Simulation summary

1. CuAu (space group I4$_1$/amd, No. 141): BLYP density of states within about 0.2 eV of the Fermi level 0.287 states/eV per atom, mean Fermi velocity 11.48 10⁵ m/s
2. ScAuCu (space group Cmcm), on the lattice of ScNiCu: LDA density of states within about 0.2 eV of the Fermi level 0.489 states/eV per atom